According to GGA-PBEsol, a neutral Cr vacancy in spinel CoCr2O4 (space group Fd-3m) (28-atom cell, from the pure elements) has a defect formation energy of 2.0 eV. According to LDA, the neutral point defect O_i in rhombohedral Li2TaNbO6 (space group #146) (40-atom supercell, elemental reference states) (remark: doubtful: it includes the strain energy of another functional's geometry) has a defect formation energy of 1.0 eV. At the LDA level, the neutral point defect V_As in trigonal InGaNAs (space group #156) (36-atom supercell, elemental reference states) (remark: doubtful: it includes the strain energy of another functional's geometry) shows a defect formation energy of 2.1 eV. According to GGA-PBEsol, the neutral point defect Hg_Cd (site 2 of 4) in orthorhombic Cd4HgSe2Te3 (space group #44) (30-atom supercell, elemental reference states) has a defect formation energy of 0.6 eV. At the SCAN level, the neutral point defect Pb_Ag (6-fold site) in trigonal Ag5Pb2O6 (space group #162) (26-atom supercell, elemental reference states) (remark: doubtful: it includes the strain energy of another functional's geometry) shows a defect formation energy of -0.1 eV. According to PET-OMat-S+D3(BJ) (machine-learned potential), a neutral Sb-on-K antisite in K2Sb4S7 (space group C2/c) (26-atom cell, from the pure elements) has a defect formation energy of 3.0 eV. According to PET-OMat-S (machine-learned potential), the neutral point defect V_As (site 3 of 5) in monoclinic Ga4AlAs5 (space group #8) (30-atom supercell, elemental reference states) has a defect formation energy of 3.3 eV. At the PBE+D3(BJ) level, the neutral point defect O_i in triclinic NbW3S2Se6 (space group #1) (24-atom supercell, elemental reference states) shows a defect formation energy of -0.1 eV. At the r²SCAN level, the neutral point defect V_N (site 1 of 2) in orthorhombic Ti2HfCN2 (space group #44) (30-atom supercell, elemental reference states) (remark: doubtful) shows a defect formation energy of 3.0 eV. At the MACE-MPA-0 (machine-learned potential) level, a neutral Hg vacancy in MgHgSe2 (space group Cm) (under +2% of biaxial strain in the (10-10) plane ({211} on the underlying cubic axes), 36-atom cell, from the pure elements) shows a defect formation energy of 1.1 eV. At the r²SCAN level, the neutral point defect V_Ga (site 3 of 4) in monoclinic InGa4Sb5 (space group #8) (30-atom supercell, elemental reference states) (remark: doubtful: it includes the strain energy of another functional's geometry) shows a defect formation energy of 2.3 eV. According to GGA-PBE, the neutral point defect W_Ge in tetragonal WMoGeSi3 (space group #99) (24-atom supercell, elemental reference states) has a defect formation energy of 2.8 eV. According to GGA-PBE, the neutral point defect V_Sb in CuPt-ordered Ga2AsSb (space group #160) (28-atom supercell, elemental reference states) (remark: doubtful: it includes the strain energy of another functional's geometry) has a defect formation energy of 1.7 eV. At the r²SCAN level, the neutral point defect V_Al (next to 6 Al and 6 Nb) in trigonal HfNb3Al2C2 (space group #156) (32-atom supercell, elemental reference states) shows a defect formation energy of 3.1 eV. According to GGA-PBE, the neutral point defect C_i in tetragonal FeCoNi (space group #107) (27-atom supercell, elemental reference states) (remark: doubtful) has a defect formation energy of 0.6 eV. According to r²SCAN, the neutral point defect Ga_As (next to 4 Ga) in orthorhombic InGaAsP (space group #25) (24-atom supercell, elemental reference states) has a defect formation energy of 2.3 eV.